Simulation summary

- cubic GaAl3P4 in P-43m, W_Al center, chemically ordered alloy: r²SCAN (remark: this charge state isn't settled) nearest-neighbor W-P distance (charge state -1) 2.35 Å, off-center displacement of W (charge state -1) 0.00 Å